Computed values

| Formula | Symmetry | Functional | net magnetic moment μ [Bohr magnetons per atom] |
|---|---|---|---|
| HgGa4As4S | #82 | DFT-r2SCAN | 0.00 |